Simulation summary

compound & symmetry & functional & density [g cm⁻³] & ΔE vs. competing phases [meV/atom] & E_coh per atom [eV per atom] \\
\hline
Be4ZnTe5 & C2 & r2SCAN+rVV10 & 5.24 & 7 & 3.44 \\